Computed values

Task: estimate the HSE06 on r2SCAN geometries result for the monoclinic β polymorph of Ga2O3 (C2/m) with Ga-site Re doping (site fraction 4.17%, dopant density 1.6×10²¹/cm³) (periodically repeated neutral dopants, site with 6 O neighbors and point symmetry m, r2SCAN lattice constants of the pristine host, no SOC) (remark: this method missed its lab check; other states lie between the host-like edges).
Answer: computed ΔEg on doping (host-like band edges) 0.157 eV

Q: What does r2SCAN give for H-doped rutile GeO2 (P42/mnm) with 2.08% of the O sites substituted (1.5×10²¹ cm⁻³) (periodically repeated neutral dopants, lattice constants fixed at the undoped r2SCAN values, no SOC) (remark: the same calculation in HSE06 missed its lab check)?
A: The computed ΔEg on doping (host-like band edges) is 0.288 eV.

Task: estimate the r2SCAN result for Si-substituted cubic BN (F-43m) ([Si] = 5.3×10²¹ cm⁻³, 6.25% of B sites) (periodically repeated neutral dopants, lattice constants fixed at the undoped r2SCAN values, no SOC) (remark: the same calculation in HSE06 missed its lab check).
Answer: computed ΔEg on doping (host-like band edges) -0.305 eV

Q: What does TASK on r2SCAN geometries give for MgZnO2:Nb (space group Pmc2₁) with Nb substituting 12.5% of Mg, [Nb_Mg] = 2.6×10²¹ cm⁻³ (ordered alloy supercell, periodic charge-neutral doping, pristine r2SCAN lattice constants, SOC not included) (remark: the same calculation in HSE06 missed its lab check)?
A: The computed ΔEg on doping (host-like band edges) is -0.124 eV.